{"formula": "gaseous RhOCl2", "case": "name: dichlorooxorhodium", "xc": "binary-encounter-Bethe (BEB) theory on Hartree-Fock orbitals with an ωB97M-V threshold", "remark": "not checked against measurements; Hartree-Fock's electronic state may differ from DFT's", "peak total electron-impact ionisation cross-section [Å²]": 11.0, "energy of the electron-impact ionisation cross-section maximum [eV]": 82}
{"formula": "gaseous ReO3(NH2)", "case": "name: amidotrioxorhenium", "xc": "binary-encounter-Bethe (BEB) theory on Hartree-Fock orbitals with an ωB97M-V threshold", "remark": "not checked against measurements; Hartree-Fock's electronic state may differ from DFT's", "peak total electron-impact ionisation cross-section [Å²]": 9.60, "energy of the electron-impact ionisation cross-section maximum [eV]": 97}